First-principles data

Task: estimate the r2SCAN+rVV10 result for Si3C in Pmn21.
Answer: mean density of states in a window of roughly ±0.2 eV centred on E_F 0.093 states/eV per atom

Q: What does PBEsol give for a two-dimensional structure of PbP?
A: The ionization potential (IP) is 5.3 eV.

Task: estimate the HSEsol result for Ge2Sb2Se5 in Cm.
Answer: calculated band gap E_g 0.2 eV

Q: What does GFN1-xTB (tight binding) give for ordered Sn0.1Si0.9 in Cm (remark: doubtful)?
A: The m_e* is 0.44 m₀.

Q: What does PBE give for K2CuFeCl6 in P4/mmm?
A: The mean density of states in a window of roughly ±0.2 eV centred on E_F is 0.394 states/eV per atom and the spin polarisation near the Fermi level is -51.23 %.

Q: What does PBEsol give for LiGaMo2O8 in P-1 (biaxially strained by -2.4% in the (010) plane) (remark: doubtful)?
A: The m_e* is 3.56 m₀.

Task: estimate the PBEsol result for ordered Cd0.5Hg0.5Se in R3m.
Answer: lowest zone-centre optic mode frequency (negative when imaginary) 26.43 cm⁻¹

Task: estimate the PET-MAD-S 1.6 (machine-learned potential) result for HfNbN2 in P-6m2.
Answer: V/N 11 Å3/atom

Q: What does LAK give for Ru3NiSi8 in Pmmm (at the lattice parameters of Co3NiSi8)?
A: The calculated band gap E_g is 0.0 eV.

Task: estimate the PBEsol result for Sc4YN5 in I4/mmm.
Answer: E_form -2.0 eV atom⁻¹

Q: What does GLLB-SC give for ZnS in P3m1 ([1-100], [11-20] shear strain component = +6.75%)?
A: The calculated lowest direct band-gap energy E_dir is 3.232 eV.
In experiments on unstrained ZnS (sphalerite, F-43m), the band gap is 3.6 eV.

Task: estimate the mBJ result for InScAl2N4 in Pm (remark: doubtful).
Answer: directional harmonic mean hole mass ⟨1/m_h*⟩⁻¹ 2.916 m₀